{"compound": "4H-carborundum", "system": "Vac_Si–C_Si center, 4H polytype, charge -3, spin 1/2, on the hexagonal site of Si and the quasi-cubic site of Si, about Cs symmetry, nucleus: C with 1 C at 1.57 Å and 2 Si at 1.88 Å, with the most spin", "method": "r²SCAN on HSE06 geometries", "net spin within the atom's Voronoi cell [electrons]": 0.730}